{"compound": "Sn2Ge5Si5", "space_group": "No. 156", "system": "[11-20] axis strained uniaxially by +3%", "method": "PBE", "E(ε) − E(0) [meV per atom]": 7.226, "axial stress under uniaxial loading (tensile positive) [GPa]": 3.131}